DFT results

otherwise bare Si(001)-2×1 surface with a full top layer of Ge atoms, reaction Al (adatom) + Ge (top layer) → Al (top layer) + Ge (adatom) (incorporation of an adatom), 2.36 nm² supercell
functional: HSE06-D3(BJ)//r²SCAN+rVV10
remark: not checked against measurements; includes a rearrangement of the surface
incorporation energy ΔE (exothermic negative): 0.03 eV

bare Si(001)-2×1 surface, reaction As (adatom) + Si (top layer) → As (top layer) + Si (adatom) (incorporation of an adatom), 2.36 nm² supercell
functional: RPBE//r²SCAN+rVV10
remark: not checked against measurements
incorporation energy ΔE (exothermic negative): -0.32 eV

biaxially strained (−1.5%) clean Si(001)-(2×1), reaction Ga (adatom) + Si (top layer) → Ga (top layer) + Si (adatom) (incorporation of an adatom), 2.29 nm² supercell
functional: r²SCAN+rVV10
remark: not checked against measurements
incorporation energy ΔE (exothermic negative): 0.11 eV